Computed values

Rb2NiRh3F12 (R-3m) by r²SCAN+U → site moments (Ni) 1.74 μB, site moments (Rh) -0.24 μB
Ta4Mo3Cr (P4/mmm) by r2SCAN → width of hyperbolic range 0.00 eV, mean interband ε2 from 800 to 2500 nm 35
tetragonal GeAs by r2SCAN → width of hyperbolic range 0.49 eV, mean interband ε2 from 800 to 2500 nm 7.1
ordered Sc3As0.5P1.5 (P2_1/m) by r2SCAN → volume 20.1 Å³ per atom
Mg4Pt5Cu (P4/mmm) by r2SCAN → shear modulus 57.9 GPa, Young's modulus 154 GPa, Poisson ratio 0.33, density 12.6 g/cm³, hydrostatic bulk modulus 148 GPa, universal anisotropy index 2.5
RbPdThS3 (P2_1/m) by HSE06 → theoretical band gap with spin-orbit coupling 0.00 eV
Ba2OsO5 (Pnma) by r2SCAN → electrons per atom (filled shells, Ba 5p) 5.9, band centre from the valence band top (filled shells, Ba 5p) -12.01 eV, electrons per atom (filled shells, Os 5d) 5.0, band centre from the valence band top (filled shells, Os 5d) -5.30 eV, electrons per atom (filled shells, O 2p) 5.0, band centre from the valence band top (filled shells, O 2p) -3.52 eV
Bi3TeCl7 (P3m1) by r²SCAN+rVV10 → band centre from the valence band top (filled shells, Te 5p) -0.99 eV, electrons per atom (filled shells, Cl 3p) 5.4, band centre from the valence band top (filled shells, Cl 3p) -2.29 eV
orthorhombic SrSnO3 (Pnma) by r2SCAN → gap slope with pressure 67.2 meV/GPa, theoretical gap slope with log volume -10.9 eV, theoretical least direct gap slope with log volume -11.0 eV, hydrostatic bulk modulus 162 GPa
CaPu3Br8 (R-3m) by r²SCAN+rVV10 → sizes of spin moments (with spin-orbit coupling, Pu) 5.28 μB, net spin moment (with spin-orbit coupling) 17.59 μB per formula unit
CuNi2F6 (C2/m) by HSE06 → theoretical band gap 4.01 eV
Zr3TiO (Pm-3m) by r2SCAN → plasma frequency 4.27 eV, rms Fermi velocity 3.96 ×10⁵ m/s, resistivity times mean free path 10.9 ×10⁻¹⁶ Ω m²
Ce3Ta2N6 (I4/mmm) by r2SCAN → net magnetic moment 0.28 μB per atom
Hf3Ir5 (Cmmm) by r2SCAN → states at Fermi level with spin-orbit coupling 0.44 per eV per atom, cohesive energy with spin-orbit coupling 7.19 eV/atom
La2RuPt3Ge4 (P-4m2) by r2SCAN → interband ε2 (0.5 eV) 30, interband ε2 (0.75 eV) 39, interband ε2 (1 eV) 35, interband ε2 (1.25 eV) 27, interband ε2 (1.5 eV) 22, interband ε2 (2 eV) 17
Cs2LiIrBr6 (P-3m1) by r²SCAN+rVV10 → volume 30.3 Å³ per atom